First-principles data

GaN, complex of interstitial N and As incorporated on the N sublattice by DFT-r2SCAN -> E_b for As_N× + N_i• -> (As_N-N_i)• (energy released on pairing) -0.39 eV, E_b for As_N× + N_i× -> (As_N-N_i)× (energy released on pairing) -0.18 eV
monoclinic HfO2 [No. 14], complex of Sr incorporated on the Hf sublattice and C incorporated on the O sublattice by PBE0 -> E_b for C_O•••• + Sr_Hf′′ -> (C_O-Sr_Hf)•• (energy released on pairing) 2.72 eV, E_b for C_O• + Sr_Hf′′ -> (C_O-Sr_Hf)′ (energy released on pairing) 1.20 eV, E_b for C_O× + Sr_Hf′′ -> (C_O-Sr_Hf)′′ (energy released on pairing) 0.65 eV, E_b for C_O′ + Sr_Hf′′ -> (C_O-Sr_Hf)′′′ (energy released on pairing) -0.47 eV, E_b for C_O′′ + Sr_Hf′′ -> (C_O-Sr_Hf)′′′′ (energy released on pairing) -1.74 eV
β-Si3N4 [P63/m], O on N's site next to O on N's site by DFT-HSE06 (remark: some electrons of O_N–O_N(-3) may be the host's own; the host may rearrange around O_N(-1)) -> E_b for O_N′ + O_N′ + e⁻ -> (O_N-O_N)′′′ (energy released on pairing) 0.92 eV
monoclinic Ga2O3, complex of Fe incorporated on the Ga sublattice and C incorporated on the O sublattice by DFT-HSE06 -> E_b for E_F at midgap (energy released on pairing) 0.26 eV, E_b for E_F at the CBM (energy released on pairing) -0.47 eV, E_b for neutral pair from neutral constituents (energy released on pairing) -0.17 eV
bixbyite In2O3, complex of Zn incorporated on the In sublattice and C incorporated on the O sublattice by DFT-HSE06 (remark: C_O–Zn_In(+5) may not be converged; C_O(+6) may not be converged) -> E_b for E_F at midgap (energy released on pairing) 3.79 eV
α-quartz SiO2 [No. 154], complex of Cu in an interstitial position and Mg incorporated on the Si sublattice by DFT-HSE06 (remark: the host may rearrange around Mg_Si–Cu_i(-3); Mg_Si–Cu_i(-3) may not be converged; Mg_Si–Cu_i can rearrange into a lower defect; the host may rearrange around Cu_i(-1)) -> E_b for E_F at the CBM (energy released on pairing) -0.42 eV
Si, complex of C in an interstitial position and a substitutional S atom by DFT-r2SCAN (remark: S_Si–C_i(0) can rearrange into a lower defect; S_Si–C_i(0) has rearranged away from the named sites; S_Si–C_i can rearrange into a lower defect) -> E_b for S_Si× + C_i× -> (S_Si-C_i)× (energy released on pairing) 2.46 eV
monoclinic HfZrO4 [No. 7], complex of La incorporated on the Zr sublattice and Ga incorporated on the Hf sublattice, ordered alloy by DFT-HSE06 (remark: some electrons of Ga_Hf–La_Zr(-4) may be the host's own; the host may rearrange around Ga_Hf–La_Zr(-4); some electrons of Ga_Hf(-3) may be the host's own; the host may rearrange around Ga_Hf(-3)) -> E_b for Ga_Hf′′′ + La_Zr′ -> (Ga_Hf-La_Zr)′′′′ (energy released on pairing) -0.22 eV
alpha-Al2O3 [No. 167], complex of Ga incorporated on the Al sublattice and C incorporated on the Al sublattice by PBE0 (remark: C_Al–Ga_Al(-1) has rearranged away from the named sites) -> E_b for C_Al′ + Ga_Al× -> (C_Al-Ga_Al)′ (energy released on pairing) 0.41 eV
hexagonal La2O3, complex of Zr incorporated on the La sublattice and N incorporated on the O sublattice by DFT-HSE06 (remark: the host may rearrange around N_O–Zr_La(+5); N_O–Zr_La(+5) may not be converged; N_O(+4) may not be converged) -> E_b for N_O•••• + Zr_La• -> (N_O-Zr_La)••••• (energy released on pairing) 0.47 eV
monoclinic ZrO2, complex of Ga incorporated on the Zr sublattice and Al incorporated on the Zr sublattice by DFT-r2SCAN -> E_b for Al_Zr× + Ga_Zr× -> (Al_Zr-Ga_Zr)× (energy released on pairing) 1.37 eV, E_b for Al_Zr′ + Ga_Zr′ -> (Al_Zr-Ga_Zr)′′ (energy released on pairing) 0.07 eV
Ge, complex of Li in an interstitial position and a substitutional C atom by DFT-HSE06 -> E_b for E_F at the VBM (energy released on pairing) -0.12 eV, E_b for E_F at midgap (energy released on pairing) -0.12 eV, E_b for E_F at the CBM (energy released on pairing) -0.12 eV, E_b for neutral pair from neutral constituents (energy released on pairing) -0.12 eV
anatase TiO2 [I41/amd], Al on Ti's site next to N on O's site by DFT-HSE06 -> E_b for E_F at the CBM (energy released on pairing) -0.34 eV
monoclinic InGaZnO4 [No. 10], complex of an In monovacancy and Si incorporated on the Ga sublattice, ordered alloy by DFT-HSE06 (remark: Si_Ga–v_In can rearrange into a lower defect) -> E_b for E_F at midgap (energy released on pairing) 1.03 eV, E_b for E_F at the CBM (energy released on pairing) 1.03 eV
hexagonal BN, complex of antisite N on the B sublattice and Be incorporated on the B sublattice by DFT-HSE06 -> E_b for E_F at midgap (energy released on pairing) 0.74 eV, E_b for neutral pair from neutral constituents (energy released on pairing) 2.83 eV
3C-SiC [No. 216], complex of N incorporated on the C sublattice and Al incorporated on the Si sublattice by DFT-HSE06 (remark: Al_Si(0) may not be converged) -> E_b for E_F at the VBM (energy released on pairing) 0.82 eV, E_b for neutral pair from neutral constituents (energy released on pairing) 3.04 eV
MgO [Fm-3m], Al on Mg's site next to F on O's site by DFT-r2SCAN -> E_b for Al_Mg• + F_O• -> (Al_Mg-F_O)•• (energy released on pairing) -0.59 eV
AlN, complex of Y incorporated on the Al sublattice and Ti incorporated on the Al sublattice by DFT-HSE06 -> E_b for Ti_Al• + Y_Al× -> (Ti_Al-Y_Al)• (energy released on pairing) 0.12 eV, E_b for Ti_Al× + Y_Al× -> (Ti_Al-Y_Al)× (energy released on pairing) 0.14 eV, E_b for Ti_Al′ + Y_Al× -> (Ti_Al-Y_Al)′ (energy released on pairing) 0.22 eV
InP, complex of a P monovacancy and Cd incorporated on the In sublattice by DFT-r2SCAN -> E_b for Cd_In′ + V_P••• -> (Cd_In-V_P)•• (energy released on pairing) 1.22 eV, E_b for Cd_In′ + V_P• -> (Cd_In-V_P)× (energy released on pairing) 0.76 eV
ZnO, complex of Li in an interstitial position and Li incorporated on the Zn sublattice by DFT-HSE06 (remark: a level of Li_Zn(0) may be missing; Li_Zn probably holds its hole too weakly here) -> E_b for E_F at the VBM (energy released on pairing) 0.73 eV, E_b for neutral pair from neutral constituents (energy released on pairing) 3.26 eV
cubic Y2O3 [Ia-3], F on O's site next to a vacancy of Y by DFT-HSE06 (remark: the host may rearrange around F_O–v_Y(+2); the host may rearrange around v_Y(+1)) -> E_b for F_O• + V_Y• -> (F_O-V_Y)•• (energy released on pairing) 0.70 eV
zircon-type ZrSiO4, complex of Y incorporated on the Zr sublattice and Al incorporated on the Si sublattice by PBE0 (remark: the host may rearrange around Al_Si–Y_Zr(+1)) -> E_b for Al_Si• + Y_Zr× -> (Al_Si-Y_Zr)• (energy released on pairing) 0.16 eV